DFT results

rock-salt MgO, defect pair of a vacant Mg site and Li substituting for Mg, charge 0, spin 1/2, about C2v symmetry, nucleus: Mg with 6 O at 2.02 to 2.32 Å, 2.32 Å from the atom with the most spin, mean of 4 alike / PBEsol on HSE06 geometries / ²⁵Mg quadrupolar coupling constant C_Q: 7.91 MHz / N↑ − N↓ in the atom's Voronoi cell: -0.001 electrons